Calculated properties

transition-state theory on r²SCAN+rVV10 (no better than guessing on published processes) run on bare W(110) versus amorphous HfO2 with 6.7 OH per nm², initial uptake of MoO2Cl2 after the inhibitor 3-hexyne (100 Pa; a full layer wherever it stays), precursor at 10 Pa (remark: this method missed its lab check on sticking probabilities; first steps on ideal surfaces, not a film's selectivity; one patch of a glass that a learned potential made; this approach missed its lab check on selectivity; uptake on W(110) is rough) finished: base-10 logarithm of the uptake rate on W(110) relative to HfO₂ at 250 °C = -2.3, base-10 logarithm of the uptake rate on W(110) relative to HfO₂ at 400 °C = -2.8, base-10 logarithm of the uptake rate on W(110) relative to HfO₂ at 550 °C = -3.1